When a surface Co atom (bonded to 9 Co, and to Hf of the adsorbate; 0.1 Å below the adsorbate-free surface's top heavy atom; one of 2 alike) beside intact adsorbed HfF4 on clean Co(0001) surface (areal coverage of 1.19 per square nanometer) is calculated with r2SCAN on r2SCAN+rVV10 geometries, the Bader effective charge of cobalt in the ground state is -0.23 e, the net Bader charge of the core-ionized cobalt atom, core-hole charge included is -0.30 e, the ground-state local spin moment of Co is 1.74 μ_B and the on-site spin magnetic moment μs of Co (XPS final state, with core hole) is 0.45 μ_B.